Computed values

amorphous InGaZnO4 of low density (5.53 g/cm³), O atom (neighbours Ga at 1.82 Å (which has 4 O), In at 2.04 Å (5 O), In at 2.26 Å (4 O); 3.21 Å from the defect) at an O vacancy (charge 0; the missing O was bonded to 2 In and 1 Ga; nearest metals In at 1.9 Å, In at 2.0 Å, Ga at 2.9 Å, Zn at 3.9 Å and Zn at 4.0 Å) by DFT-r2SCAN (remark: such values missed their lab check; a learned potential made the glass) => C_Q (e²qQ/h) of ¹⁷O 4.29 MHz, asymmetry parameter η of the electric field gradient tensor 0.27